Calculated properties

## additional Rh atom in organosilicate glass (SiCOH) containing one CH3 group for every three Si, q = 0, average of the lowest-energy sites of the cells
DFT-r2SCAN results
remark: this method missed its lab check; the glass is a bond-switching model
shortest interatomic distance from Rh: 2.00 angstrom

## interstitial Rh in amorphous Zr$_2$Al$_2$O$_7$, q = +2, average of the lowest-energy sites of the cells
DFT-r2SCAN results
remark: this method missed its lab check; a learned potential made the glass
shortest interatomic distance from Rh: 2.00 angstrom

## an extra Rh atom in amorphous Al2SiO5, charge +2, mean over cells' lowest sites
DFT-r2SCAN results
remark: this method missed its lab check; a learned potential made the glass
shortest interatomic distance from Rh: 1.97 angstrom